Compound  Symmetry  System  Theory  Average outward displacement of the defect's nearest neighbors [Å]  Greatest distance moved by any host atom [Å]
In5AlSb6  P-4m2  neutral missing In atom (site 1 of 3), 24-site supercell  DFT-r2SCAN  -0.343  0.353